Computed values

Crystal, Case, Method, ¹⁷O isotropic hyperfine coupling constant [MHz], A_dip(¹⁷O) (A∥ = A_iso + 2A_dip) [MHz], Atomic spin population (Voronoi partitioning) [electrons]
m-zirconia, "C-Ca pair (CO–CaZr), charge -1, spin 1/2, on the O site with 3 Zr at a mean 2.09 Å, about C1 symmetry, nucleus: O with 3 Zr at 2.04 to 2.16 Å, 2.74 Å from the atom with the most spin", DD-PBE0 on HSE06 geometries, -7.96, -3.84, 0.031